DFT results

Cl₆MnNi₂ (space group P3̄1m, #162) was studied in r²SCAN+U, where its volume equals 22.2 Å3/atom.
FeBr2F (space group P42/mmc) was studied in r²SCAN+rVV10, where its net magnetic moment μ equals 0.00 μ_B/atom.